According to r²SCAN+rVV10, the reaction O-GaMe2* + OH → O-GaMe(CH2)* + H2O (hydrogen abstraction by a radical; following O-H* + GaMe3 → O-GaMe2* + CH4; the grafted Ga is bonded to one O and one OH of the surface) on α-cristobalite SiO2(101) with 4.9 single silanols per nm² (1.63 nm² cell) (remark: the saddle may be that of another motion) has a zero-point correction to the activation barrier (from the adsorbed state) of -0.05 eV and a zero-point correction to the transition-state energy (relative to the separated reactants) of 0.04 eV.